Simulation summary

Compound, Symmetry, Theory, Result, experimental value
La4O5, R-3m, r2SCAN, magnetic moment 0.00 μB per atom, -
Pb5Ti6SnO18, "Pmm2, no. 25", r2SCAN+rVV10, bulk modulus 82 GPa, -
Co2NbSn, "I4/mmm, no. 139", PBEsol, density 9.70 g/cm³; states at Fermi level 0.71 per eV per atom, "Co2NbSn (AlCu2Mn type, Fm-3m): density = 9.43 g/cm³ (X-ray density)"
Ni2MoO5, "P-1, no. 2", r2SCAN+U, density 5.82 g/cm³; energy above competing phases 43 meV/atom; states at Fermi level 0.04 per eV per atom, -